DFT results

r2SCAN+rVV10 gives the band of the O-C stretch of CH3 bonded to O (mixed with the Si-O stretch of O bonded to C and Si; 3 modes per cell) at the reacting site after the step O-H* + Si(nPr)(OMe)3 → O-Si(OMe)3* + C3H8 on (101) surface of α-cristobalite SiO2 with 4.9 Q³ silanols/nm² (slab model with a cell area of 1.6 nm²) (remark: not checked against measurements; the product may have lower forms) an out-of-plane IR intensity per cell of 210 km/mol.
r2SCAN+rVV10 predicts that the band of the Ge-H stretch of GeH bonded to three Si (one mode per cell) at the reacting site after the step SnH4(g) → SnH3* + H* (at neighbouring atoms of two dimers in one row (bare Ge and bare Ge)) on adsorbate-free Si(001)-(2x1) (slab model with a cell area of 2.4 nm²) (remark: not checked against measurements; the product may have lower forms) has an out-of-plane IR intensity per cell of 18 km/mol.
DFT-PBEsol predicts that the band of the symmetric C-H stretch of CH3 bonded to N (the lower in wavenumber of 2 such; one mode per cell) at the reacting site after the step N-H* + Hf(NMe2)4 → N-Hf(NMe2)3* + HNMe2 on β-Si3N4(10-10) with 4.5 NH2 and 4.5 NH per nm² (1.3 nm² cell) (remark: not checked against measurements; the product may have lower forms) has an out-of-plane IR intensity per cell of 0.1 km/mol.
DFT-PBEsol predicts that the band of the bend of OH bonded to two Hf (mixed with the antisymmetric Hf-O stretch of O bonded to three Hf; the 3rd highest in wavenumber of 4 such; 2 modes per cell) at the reacting site after the step O-H* + O-HfCl3* → (O)2HfCl2* + HCl (earlier: HfCl4 binds at O-H and loses Cl as HCl; one surface proton had also moved) on hydroxylated m-HfO2(001) with 7.6 bridging OH/nm² (slab model with a cell area of 1.1 nm²) (remark: not checked against measurements; the product may have lower forms) has an out-of-plane IR intensity per cell of 9.6 km/mol.